{"compound": "PdSiSe", "space_group": "#29", "method": "r2SCAN", "formation energy [eV/atom]": -0.47}
{"compound": "CuNb2HSe2S2", "space_group": "Pmma", "method": "HSE06+D3", "formation energy [eV/atom]": -0.91}
{"compound": "BaW6Br3Cl11", "space_group": "#159", "method": "r2SCAN", "formation energy [eV/atom]": -1.13}
{"compound": "Ga3AsP2", "space_group": "P63mc", "method": "r2SCAN", "formation energy [eV/atom]": -0.49}
{"compound": "Cs5Ta2Nb3O10F10", "space_group": "#7", "method": "r2SCAN", "formation energy [eV/atom]": -3.17}
{"compound": "LuMgGaO4", "space_group": "R3m", "method": "r2SCAN", "formation energy [eV/atom]": -2.96}
{"compound": "CsZr2Ti3NbO13", "space_group": "#2", "method": "r2SCANh", "formation energy [eV/atom]": -3.27}
{"compound": "ScTaRu2 intermetallic", "space_group": "#225", "method": "r2SCAN", "formation energy [eV/atom]": -0.68}
{"compound": "HoScZn intermetallic", "space_group": "#62", "method": "PBEsol", "formation energy [eV/atom]": -0.24}
{"compound": "La2GeS", "space_group": "I41/amd", "method": "r2SCAN", "formation energy [eV/atom]": -1.75}
{"compound": "K5Li2Te2 (potassium lithium telluride)", "space_group": "#129", "method": "r2SCAN", "formation energy [eV/atom]": -0.83}
{"compound": "KCaGaNF", "space_group": "#129", "method": "r2SCAN", "formation energy [eV/atom]": -1.63}
{"compound": "Ba7PbMn6O20", "space_group": "Cm", "method": "r2SCAN", "formation energy [eV/atom]": -2.54}
{"compound": "Li5Ni4AlTi2O12", "space_group": "C2", "method": "r2SCAN", "formation energy [eV/atom]": -2.29}
{"compound": "Zr3NiAl2N (zirconium nickel aluminum nitride)", "space_group": "#227", "method": "PBEsol", "formation energy [eV/atom]": -1.04}
{"compound": "GeTeSe", "space_group": "I212121", "method": "r2SCAN+rVV10", "formation energy [eV/atom]": -0.15}